{"formula": "BaRuCoO5", "sg": "C2/c, no. 15", "xc": "DFT (r2SCAN)", "remark": "doubtful", "average volume per atom [Å3/atom]": 14}
{"formula": "Ga4PBi3", "sg": "P-43m, no. 215", "xc": "PBEsol+D3(BJ)", "average volume per atom [Å3/atom]": 28}
{"formula": "Hf4Pd2Ag3Au3", "sg": "I4mm", "xc": "optPBE-vdW", "average volume per atom [Å3/atom]": 18}
{"formula": "Ag2AlF5", "sg": "I4mm, no. 107", "xc": "vdW-DF3-opt1", "remark": "doubtful: this method may have relaxed the cell to another structure than the given one", "average volume per atom [Å3/atom]": 14}
{"formula": "Mg2Cd4S5Te", "sg": "Cm, no. 8", "xc": "DFT (PBEsol)", "average volume per atom [Å3/atom]": 26}
{"formula": "Ta2WTiC4", "sg": "I-4m2, no. 119", "xc": "DFT (PBEsol)", "average volume per atom [Å3/atom]": 10}
{"formula": "InAlGaP2As", "sg": "C2, no. 5", "xc": "r²SCAN+SOC", "average volume per atom [Å3/atom]": 23}
{"formula": "BaAlSiF", "sg": "P4/nmm, no. 129", "xc": "DFT (PBEsol)", "average volume per atom [Å3/atom]": 21}
{"formula": "Ruddlesden-Popper Rb3Cd2Cl7", "xc": "DFT (r2SCAN)", "average volume per atom [Å3/atom]": 30}
{"formula": "VMoSe3Te", "sg": "Imm2", "xc": "rev-vdW-DF2", "average volume per atom [Å3/atom]": 22}
{"formula": "Fe2CuAl3", "sg": "P4/mmm", "xc": "SevenNet-0 (machine-learned potential)", "average volume per atom [Å3/atom]": 12}
{"formula": "SrCd6ZnAg3", "sg": "Amm2, no. 38", "xc": "DFT (r2SCAN)", "average volume per atom [Å3/atom]": 22}